[optB88-vdW on rev-vdW-DF2 geometries] bare WC(0001), ending in W, ordered monolayer of the phosphonic acid C4H11O3P (R-PO(OH)2 → RPO3H* + ½ H2, R = butyl), 4.55 molecules per nm², 1 per cell (remark: this kind of calculation missed its lab check; such changes were mostly too negative; noisy by about 0.05 eV): coating-induced work function change = -2.89 eV